Calculated properties

RPBE gives Pt/Co/Ru(0001) under +1.5% strain at 25 °C and 1 Pa (remark: counted from water less hydrogen) an energy of adsorbed O of 2.30 eV.

VASP (RPBE) predicts that Pt-covered Ru(0001) held at 160 °C under 100 Pa (remark: counted from water less hydrogen) has an energy of adsorbed O of 1.92 eV.

RPBE predicts that Os3Ag/Os(0001) at −1% strain, 265 °C, 1000 Pa (remark: counted from water less hydrogen) has an energy of adsorbed O of -0.34 eV.

VASP (RPBE) predicts that +0.5% strained Os(0001) at 100 Pa and 25 °C (remark: counted from water less hydrogen) has an energy of adsorbed O of 0.04 eV.

Our DFT code (PBE) gives the Pt3Ru/Rh(111) system under conditions of 250 °C and 10000 Pa (remark: counted from water less hydrogen) an energy of adsorbed O of 1.17 eV.

Our DFT code (PBE) predicts that the Cu(111)-supported Cu3Pd overlayer (applied strain +1.5%, 400 °C, 100 Pa) (remark: counted from water less hydrogen) has an energy of adsorbed O of 1.09 eV.

Our DFT code (PBE) predicts that Ir(111), 300 °C, 100 Pa (remark: counted from water less hydrogen) has an energy of adsorbed O of 0.98 eV.

Our DFT code (PBE) gives the Au3Ag/Au(111) system under conditions of 300 °C and 100 Pa (remark: counted from water less hydrogen) an energy of adsorbed O of 2.49 eV.